First-principles data

gas-phase dissociative electron attachment e⁻ + MoMeCl3 → MoMeCl2⁻ + Cl; CCSD(T)//ωB97X-D3(BJ) (remark: not checked against measurements); thermodynamic threshold (T = 0 K): 1.58 eV
the gas-phase dissociative ionization e⁻ + BF(OH2) → B(OH2)⁺ + F + 2 e⁻; r2SCAN-D4//ωB97X-D3(BJ) (remark: not checked against measurements; the neutral has a lower form); thermodynamic threshold (T = 0 K): 13.92 eV
process C₄F₁₀(g) + e⁻ → CF₃CFCF₂CF₃(g) + F⁺(g) + 2e⁻, parent molecule: decafluorobutane; PBE0-D3(BJ)//ωB97X-D3(BJ); thermodynamic threshold (T = 0 K): 22.13 eV
gas-phase dissociative electron attachment e⁻ + Si(OMe)3(StBu) → Si(OMe)3⁻ + StBu; ωB97M-V//ωB97X-D3(BJ) (remark: not checked against measurements); thermodynamic threshold (T = 0 K): 2.62 eV
gas-phase dissociative ionization e⁻ + AuMe(C2H4) → Au(C2H4)⁺ + CH3 + 2 e⁻; r2SCAN-D4//ωB97X-D3(BJ) (remark: not checked against measurements); thermodynamic threshold (T = 0 K): 10.12 eV
gas-phase EI fragmentation pathway AsO(OH)₂ + e⁻ → [AsO(OH)]⁺ + OH + 2e⁻; B2GP-PLYP-D3(BJ)//ωB97X-D3(BJ) (remark: not checked against measurements); thermodynamic threshold (T = 0 K): 12.04 eV
the gas-phase ion-pair formation e⁻ + Fe(CO)(NO) → Fe(CO)⁺ + NO⁻ + e⁻; B2GP-PLYP-D3(BJ)//ωB97X-D3(BJ) (remark: not checked against measurements); thermodynamic threshold (T = 0 K): 8.05 eV
gas-phase dissociative ionization e⁻ + TeHPh → TePh⁺ + H + 2 e⁻; ωB97M-V//ωB97X-D3(BJ) (remark: not checked against measurements); thermodynamic threshold (T = 0 K): 10.57 eV
gas-phase dissociative electron attachment e⁻ + MoCp2F2 → MoCp2F + F⁻; ωB97M-V//ωB97X-D3(BJ) (remark: not checked against measurements); thermodynamic threshold (T = 0 K): 0.55 eV
the gas-phase dissociative electron attachment e⁻ + RuCl2(CO) → RuCl2⁻ + CO; PBE0-D3(BJ)//ωB97X-D3(BJ) (remark: not checked against measurements); thermodynamic threshold (T = 0 K): -1.02 eV
process InH₂(PH₃)(g) + e⁻ → InH(PH₃)(g) + H⁺(g) + 2e⁻; r2SCAN-D4//ωB97X-D3(BJ) (remark: not checked against measurements); thermodynamic threshold (T = 0 K): 15.31 eV
gas-phase dissociative electron attachment e⁻ + SiMe3(NHtBu) → SiMe2(NHtBu)⁻ + CH3; PBE0-D3(BJ)//ωB97X-D3(BJ) (remark: not checked against measurements); thermodynamic threshold (T = 0 K): 3.00 eV
process CdF₂(g) + e⁻ → CdF(g) + F⁺(g) + 2e⁻; PBE0-D3(BJ)//ωB97X-D3(BJ) (remark: not checked against measurements); thermodynamic threshold (T = 0 K): 21.72 eV
the gas-phase dissociative ionization e⁻ + SiFClBr2 → SiClBr2 + F⁺ + 2 e⁻; PBE0-D3(BJ)//ωB97X-D3(BJ) (remark: not checked against measurements); thermodynamic threshold (T = 0 K): 23.62 eV
the gas-phase dissociative electron attachment e⁻ + HfCl3(OEt) → HfCl2(OEt)⁻ + Cl; B2GP-PLYP-D3(BJ)//ωB97X-D3(BJ) (remark: not checked against measurements); thermodynamic threshold (T = 0 K): 4.39 eV
the gas-phase ion-pair formation e⁻ + Co(C2Me2)(CO)(NO) → Co(C2Me2)(CO)⁺ + NO⁻ + e⁻, C2Me2: 2-butyne; ωB97M-V//ωB97X-D3(BJ) (remark: not checked against measurements; spin-contaminated); thermodynamic threshold (T = 0 K): 7.65 eV
gas-phase dissociative electron attachment e⁻ + Mg(iPr)Cl → MgCl + iPr⁻; r2SCAN-D4//ωB97X-D3(BJ) (remark: not checked against measurements); thermodynamic threshold (T = 0 K): 2.26 eV
the gas-phase dissociative electron attachment e⁻ + BiMe → Bi + CH3⁻; B2GP-PLYP-D3(BJ)//ωB97X-D3(BJ) (remark: not checked against measurements); thermodynamic threshold (T = 0 K): 1.78 eV
the gas-phase ion-pair formation e⁻ + AlCl3(NMe3) → AlCl2(NMe3)⁺ + Cl⁻ + e⁻; r2SCAN-D4//ωB97X-D3(BJ) (remark: not checked against measurements); thermodynamic threshold (T = 0 K): 7.62 eV
reaction CF₂Br₂(g) + e⁻ → CF₂Br⁺(g) + Br⁻(g) + e⁻; CCSD(T)//ωB97X-D3(BJ) (remark: not checked against measurements); thermodynamic threshold (T = 0 K): 7.82 eV
reaction Hf(SH)₃(g) + e⁻ → Hf(SH)₂(g) + SH⁺(g) + 2e⁻; B2GP-PLYP-D3(BJ)//ωB97X-D3(BJ) (remark: not checked against measurements); thermodynamic threshold (T = 0 K): 14.19 eV
gas-phase dissociative ionization e⁻ + TaO(OMe) → Ta(OMe)⁺ + O + 2 e⁻; B2GP-PLYP-D3(BJ)//ωB97X-D3(BJ) (remark: not checked against measurements; a ground state's spin is unsure); thermodynamic threshold (T = 0 K): 14.76 eV
gas-phase dissociative ionization e⁻ + NbF4(NHMe) → NbF3(NHMe)⁺ + F + 2 e⁻; B2GP-PLYP-D3(BJ)//ωB97X-D3(BJ) (remark: not checked against measurements); thermodynamic threshold (T = 0 K): 12.46 eV
the gas-phase dissociative electron attachment e⁻ + TaOCl2 → TaOCl + Cl⁻; CCSD(T)//ωB97X-D3(BJ) (remark: not checked against measurements; a ground state's spin is unsure; lacks the spin-orbit correction); thermodynamic threshold (T = 0 K): 1.77 eV